compound	symmetry	system	theory	quadrupole coupling eQVzz/h of ⁷³Ge [MHz]	net spin on the atom (in its Voronoi cell) [electrons]
rutile germanium dioxide	P4_2/mnm	H_i–N_O center, charge +1, spin 1/2, about Cs symmetry, nucleus: Ge with 5 O at 1.87 to 1.89 Å and 1 N at 1.95 Å, 1.95 Å from the atom with the most spin	DD-PBE0 on HSE06 geometries	-14.5	-0.007